Calculated properties

GGA-PBEsol predicts that rhombohedral Al2 As1 In2 P3 in No. 160 has an average volume per atom of 23.4 Å^3/atom.
AM05 gives orthorhombic C1 Ge4 Si1 Sn2 in No. 42 (+0.8% strain applied along the [001] axis) an average volume per atom of 22.1 Å^3/atom.
MACE-MPA-0 (machine-learned potential) gives cubic tetracobalt nitride (Co4N) in No. 221 an average volume per atom of 10.1 Å^3/atom.
r²SCAN predicts that rhombohedral La2 P1 Se1 in No. 166 has an average volume per atom of 28.2 Å^3/atom.
Stillinger-Weber (force field) predicts that rhombohedral Cd1 S2 Te3 Zn4 in No. 160 ((10-10)-plane biaxial strain: +1.6%) has an average volume per atom of 26.4 Å^3/atom.
GGA-PBEsol predicts that SiGe in P-3m1 has an average volume per atom of 21.3 Å^3/atom.
r²SCAN gives TiSiO4 in Cmmm (at 5 GPa) an average volume per atom of 8.9 Å^3/atom.
HSE12s predicts that orthorhombic Al3 Ga1 N3 P1 in No. 38 (at 3 gigapascals) has an average volume per atom of 12.4 Å^3/atom.
r²SCAN gives cubic As1 Br3 Ca3 in No. 221 an average volume per atom of 29.8 Å^3/atom.
r²SCAN+rVV10 gives Sc2AlC MAX phase an average volume per atom of 17.6 Å^3/atom.
MACE-MPA-0 (machine-learned potential) gives cubic Br6 Cs2 K1 Mo1 in No. 225 an average volume per atom of 39.0 Å^3/atom.
MS-PBEl gives orthorhombic Mg1 O2 Zn1 in No. 59 an average volume per atom of 9.8 Å^3/atom.